Simulation summary

kesterite Ag2ZnSiS4 | derived from AMSET without the carriers' screening of phonons (r²SCAN's bands fitted to HSE06's, with spin-orbit coupling), and from the phonons' Boltzmann equation (r²SCAN+rVV10) | peak dimensionless figure of merit for electron carriers at 300 K with the calculated phonon thermal conductivity κ_ph 0.111